How well do first-principles methods describe SrMo6Se8 (R-3)?

### Lattice constant a
| source | value | notes |
|---|---|---|
| r2SCAN | 9.654 Å | calculated |
| expt. | 9.51 Å | rhombohedral, hexagonal axes |

### Lattice constant c
| source | value | notes |
|---|---|---|
| r2SCAN | 12.14 Å | calculated |
| expt. | 12.07 Å | rhombohedral, hexagonal axes |